Calculated properties

formula; space group; functional; density of states at the Fermi energy including spin-orbit interaction [per eV per atom]; cohesive energy E_c including the spin-orbit interaction [eV atom⁻¹]
Ni4HfSc; F-43m; r2SCAN; 0.68; 5.19